Simulation summary

r2SCAN gives AgPdTe (P4/nmm) an average Bader charge of Ag of 0.18 e, an average Bader charge of Pd of -0.14 e and an average Bader charge of Te of -0.04 e.
r²SCAN+U predicts that NaNi$_{2}$IO$_{6}$ (R3) has a cell volume per atom of 11.1 Å³/atom.
r2SCAN gives Ca$_{3}$Zn$_{3}$Si (C2/m) a ρ × λ (worst axis) of 48.2 ×10⁻¹⁶ Ω m².
r2SCAN gives HfTiSnC (P6$_{3}$mc) a bulk modulus B of 145 GPa.
r2SCAN predicts that Y$_{3}$Ni$_{2}$Sn$_{4}$ (C2/m) has an absorption cross section per particle volume (C$_{abs}$/V) for a small sphere immersed in water, 400 to 700 nm of 13 μm²/μm³ and an absorption cross section per particle volume (C$_{abs}$/V) for a small sphere immersed in water, 700 to 1350 nm of 6.4 μm²/μm³.
r2SCAN predicts that HfTi$_{2}$Pd$_{2}$ (I4/mmm) has an occupation n_5d per Hf atom of 3.0, an occupied Hf 5d band center relative to the Fermi level of -2.32 eV, an occupation n_3d per Ti atom of 2.9, an occupied Ti 3d band center relative to the Fermi level of -1.40 eV, an occupation n_4d per Pd atom of 9.2 and an occupied Pd 4d band center relative to the Fermi level of -3.90 eV.
r2SCAN gives NaMnSeS (Pmmn) an occupation n_3d per Mn atom of 5.2, a centre of gravity of the occupied Mn 3d states with respect to the top of the valence band of -3.18 eV, an occupation n_4p per Se atom of 4.9, a centre of gravity of the occupied Se 4p states with respect to the top of the valence band of -2.41 eV, an occupation n_3p per S atom of 5.0 and a centre of gravity of the occupied S 3p states with respect to the top of the valence band of -2.89 eV.
r²SCAN+rVV10 gives K$_{2}$LaPuS$_{4}$ (P2/m) a Pu magnetic moment of 4.74 μB.
HSE06 gives K$_{2}$LiNpSe$_{4}$ (P2/m) a calculated electronic band gap of 0.98 eV.
r2SCAN gives La2Rh3PdP4 (P-4m2) a plasma energy of 3.65 eV, an rms band velocity at the Fermi level of 4.38 ×10⁵ m/s, an electrical resistivity times electron MFP of 17.0 ×10⁻¹⁶ Ω m², a ħω_p,min of 2.22 eV, a largest principal value of ω$_{p}$ of 4.19 eV and a ρλ product along the best axis of 12.9 ×10⁻¹⁶ Ω m².
r2SCAN gives MgPd$_{2}$Al$_{2}$ (P4/mbm) an unscreened intraband plasma energy of 5.14 eV, a smallest eigenvalue of the unscreened plasma frequency tensor of 4.97 eV, an energy of the lowest plasmon mode of 16.09 eV, a Q$_{LSP}$ (−ε′/ε″) at 633 nm of 0.14, a solar absorptance at zero transmittance of 38 % and a daylight transmittance of a 10 nm film of 20 %.
r2SCAN predicts that Ca$_{2}$Ir$_{2}$Sn$_{3}$ (C2/m) has a shear elastic modulus of 43.8 GPa, a tensile modulus of 113 GPa, a Poisson's ratio of 0.29, a mass density of 8.69 g/cm³, a bulk modulus B of 85.5 GPa and a universal elastic anisotropy index of 0.66.